DFT results

formula & symmetry & functional & volume [Å³ per atom] \\
\hline
Ta2AcO6 & Cmcm, #63 & r2SCAN+rVV10 & 14.1 \\